| formula | symmetry | theory | wavenumber of the lowest-lying optical phonon at the Brillouin zone centre (negative if imaginary) [cm^-1] |
|---|---|---|---|
| TiP2O6F2 | P-3m1 | SevenNet-0+D3(BJ) (machine-learned potential) | -39.64 |
| MgNb2B6 | P6/mmm | PET-MAD-S 1.6 (machine-learned potential) | 214.7 |
| CuNiZrSi2 | I-4m2 | SevenNet-0 (machine-learned potential) | 117.2 |
| CuPtBa2 | P21/m | PBEsol | 37.89 |
| La5CSe4 | I4 | PBEsol | 72.55 |
| Ga2In2BSb5 | R3m | PET-OMAD-S (machine-learned potential) | 25.72 |
| Nb2V2O7 | C2/m | PET-OMat-S (machine-learned potential) | 66.92 |
| ZnRhSr2 | P21/m | SevenNet-l3i5 (machine-learned potential) | 40.62 |
| PbCdK2 | Cmcm | r2SCAN | 38.55 |
| Ni3Cu3Co | Imm2 | PET-OMat-S (machine-learned potential) | 78.53 |
| Ga4CdP4Se | Cm | SevenNet-0 (machine-learned potential) | 33.26 |
| SnBi2PtO6 | R3 | MACE-MPA-0 (machine-learned potential) | -65.48 |
| Zn2Pt2La | P4/mmm | r2SCAN | 69.30 |
| ZrSrF6 | Fm-3m | PET-OMat-S (machine-learned potential) | 26.57 |
| VTaCSe2 | P3m1 | rVV10 | 100.0 |
| LaNiGeN | P4/nmm | PET-OMat-S (machine-learned potential) | 93.46 |